Simulation summary

[r²SCAN] CsAlS2 (space group C2/c), same cell size and shape as CsAlSe2: B_0 = 10 GPa
[r²SCAN] CdAg3 (space group P63/mmc), +0.75% biaxial strain in the (0001) plane: strain component in the direction normal to (0001) = -0.793 %
[MACE-MPA-0 (machine-learned potential)] PtAuIn3 (space group P2/m): softest optical mode frequency at q = 0 (negative if unstable) = 40.57 cm-1
[PBEsol] InGaAl2P4 (space group P222): density of states within about 0.2 eV of the Fermi energy = 0.307 states/eV per atom
[r²SCAN] Sn4SiS4Se6 (space group P3m1): reciprocal of the direction-averaged inverse hole effective mass = 0.547 m_e
[TM] AgZnIn2 (space group R-3m): density of states within about 0.2 eV of the Fermi energy = 0.337 states/eV per atom
[HSE06] TaNb2Mo8 (space group C2/m), +1% biaxial strain in the (001) plane: density of states within about 0.4 eV of the Fermi energy = 0.408 states/eV per atom, total energy per atom referenced to zero strain = 3.464 meV atom⁻¹, average in-plane stress (tensile positive) = 3.545 GPa
[rev-vdW-DF2] FeNiSe (space group P-3m1), same cell size and shape as FeNiTe: magnetization M = 0.96 Bohr magnetons per atom